Simulation summary

crystal  symmetry  system  theory  remark  ΔE_sub [eV]
InGaAl2P4 (indium gallium aluminum phosphide)  P-4m2, tetragonal  Pb substitutional on Al (site 3 of 3), 1 in 8  DFT-r2SCAN  doubtful  2.7